Computed values

1. A-type lanthanum(III) oxide, substitutional Bi impurity at the La site (Bi_La), charge -2, atom: Bi with 4 O at 2.34 to 2.48 Å, part of the defect: PBEsol ΔSCF on r2SCAN geometries (remark: such values missed their lab check, which had only other elements; metastable, as the same atoms form a lower defect; the frozen core may make Bi's shifts too large) Bi 4f core-level shift with respect to Bi_La in the 0 charge state -1.51 eV